Simulation summary

hydroxylated (-111) face of monoclinic-phase ZrO2 bearing 4.5 bridging OH groups per square nanometer, Al atom (bonded to 3 C, and to O of the surface) of intact adsorbed AlEt3, coverage = 0.75/nm2; r2SCAN+rVV10 (remark: a bond of the surface opens); shortest bond length Al-C: 1.98 Å; longest bond length Al-C: 2.03 Å; bond length Al-O (to the surface): 1.87 Å; height above the adsorbate-free surface's top heavy atom: 1.8 Å